Compound, Symmetry, Case, Functional, Remark, Result
Nb4Ti4Si5Ge3, Pm, "Va(Nb)^{0} (next to 4 Ge, 2 Nb, 4 Si and 2 Ti), periodic cell with 32 atoms", r2SCAN, -, density of states within about 0.4 eV of the Fermi level 0.571 states/eV per atom
PdGeS3, Cmc21, "free-standing 2D crystal, number of layers: 1", rev-vdW-DF2, -, ionization potential 5.70 eV
Sr2CuCrO3S, P4/nmm, "Ni substituting for Cu, 25% Ni", EV93, "doubtful: the moment doesn't fit the electron count, so bands are partly filled on this k-mesh", net spin moment of the cell 11.88 μB; largest spin moment on one atom 2.716 μB
InS, Pnnm, "Si(S), 1 out of 16", PET-OMat-S (machine-learned potential), -, substitution energy 2.32 eV